Computed values

formula; space group; method; result
BiGa2In3; Pn-3m, cubic; r²SCAN; mean atomic volume 27.1 Å³ per atom
EuIr2GeSi; I4mm; r²SCAN; heat of formation -0.92 eV atom⁻¹
SnInRh4Mg2; P4/mmm, tetragonal; r²SCAN; "C11 282 GPa; C12 87.4 GPa; C13 112 GPa; C33 255 GPa; C44 97.4 GPa; C66 71.1 GPa"
ZnPd2Mn; I4/mmm, tetragonal; r²SCAN; maximum local spin magnetic moment μ_spin within a sphere 4.10 μB